First-principles data

Task: estimate the DFT-r2SCAN result for Zn interstitial migration in fluorite CaF₂ (path: the lowest for long-range travel, charge +2) (remark: a rival form or path lies close; not checked against measurements).
Answer: pressure derivative of the migration barrier, dE_m/dP 11.9 Å^3, strain derivative of the migration barrier for biaxial strain in the (001) plane (tensile positive), minimum over orientations -117 meV/%, highest slope of migration energy vs. tensile biaxial strain in the (001) plane among hop orientations -85 meV/%, lowest (signed) strain coefficient of the migration energy among orientations, under uniaxial tension along [110] -51 meV/% and largest (most positive) strain coefficient of the migration energy among orientations, under uniaxial tension along [110] 6 meV/%

Q: What does DFT-r2SCAN give for Zn migration by the interstitial mechanism in rhombohedral LaAlO3 in R-3c (path: the lowest for long-range travel, charge +2) (remark: rough, as the host's stress is far from linear; not checked against measurements)?
A: The pressure derivative of the migration barrier, dE_m/dP is 3.7 Å^3, the slope of migration energy vs. tensile biaxial strain in the (001) plane is -227 meV/%, the lowest (signed) strain coefficient of the migration energy among orientations, under uniaxial tension along [100] is -323 meV/% and the largest (most positive) strain coefficient of the migration energy among orientations, under uniaxial tension along [100] is 85 meV/%.